Computed values

With r2SCAN+D3(BJ)-ATM, we obtain for tetragonal Al2CO (P-4m2) a theoretical largest gap near EF of 1.445 eV and a theoretical gap between the highest occupied and lowest unoccupied levels of 1.445 eV.